Within r2SCAN, monoclinic FeSbTe in P21/c is found to have a mean Bader basin volume (Fe) of 12.8 Å³, a mean Bader basin volume (Sb) of 24.4 Å³ and a mean Bader basin volume (Te) of 26.9 Å³.
Within r2SCAN, monoclinic Y2PdAu in P21/m is found to have a mean Bader basin volume (Y) of 16.2 Å³, a mean Bader basin volume (Pd) of 28.8 Å³ and a mean Bader basin volume (Au) of 31.2 Å³.
Within r2SCAN+rVV10, monoclinic BaGeSe2 in C2/c is found to have a mean Bader basin volume (Ba) of 28.4 Å³, a mean Bader basin volume (Ge) of 24.3 Å³ and a mean Bader basin volume (Se) of 37.3 Å³.
Within r2SCAN+U, Tutton salt Rb2Mn(SO4)2·6H2O is found to have a mean Bader basin volume (Rb) of 27.3 Å³, a mean Bader basin volume (Mn) of 10.3 Å³, a mean Bader basin volume (H) of 1.7 Å³, a mean Bader basin volume (S) of 3.6 Å³ and a mean Bader basin volume (O) of 18.0 Å³.
Within r2SCAN, orthorhombic Ca6RhAu5 in Immm is found to have a mean Bader basin volume (Ca) of 13.6 Å³, a mean Bader basin volume (Rh) of 30.8 Å³ and a mean Bader basin volume (Au) of 32.3 Å³.
Within r2SCAN, trigonal Hf4Zn2CN in P-3m1 is found to have a mean Bader basin volume (Hf) of 14.1 Å³, a mean Bader basin volume (Zn) of 22.6 Å³, a mean Bader basin volume (C) of 13.6 Å³ and a mean Bader basin volume (N) of 12.0 Å³.
rhombohedral Sn2PTe in R-3m was studied in r2SCAN+rVV10, where its mean Bader basin volume (Sn) equals 22.4 Å³, its mean Bader basin volume (P) equals 24.8 Å³ and its mean Bader basin volume (Te) equals 33.8 Å³.
monoclinic CaAg2GaF8 in P2/m was studied in r2SCAN, where its mean Bader basin volume (Ag) equals 17.2 Å³, its mean Bader basin volume (Ca) equals 12.5 Å³, its mean Bader basin volume (Ga) equals 6.6 Å³ and its mean Bader basin volume (F) equals 14.8 Å³.
Within r2SCAN, Pd3Pb2As in Cmc21 is found to have a mean Bader basin volume (Pd) of 18.5 Å³, a mean Bader basin volume (Pb) of 23.7 Å³ and a mean Bader basin volume (As) of 17.9 Å³.
Ba2Ir4GaGe4 in Cmcm was studied in r2SCAN, where its mean Bader basin volume (Ba) equals 25.1 Å³, its mean Bader basin volume (Ir) equals 22.7 Å³, its mean Bader basin volume (Ga) equals 16.7 Å³ and its mean Bader basin volume (Ge) equals 17.0 Å³.
monoclinic C13H12ClNO in P21 was studied in r2SCAN+rVV10, where its mean Bader basin volume (C) equals 10.4 Å³, its mean Bader basin volume (H) equals 5.1 Å³, its mean Bader basin volume (O) equals 20.8 Å³, its mean Bader basin volume (N) equals 13.6 Å³ and its mean Bader basin volume (Cl) equals 32.9 Å³.
Within r2SCAN, tetragonal Mo5Ge3 in I4/mcm is found to have a mean Bader basin volume (Mo) of 14.9 Å³ and a mean Bader basin volume (Ge) of 15.2 Å³.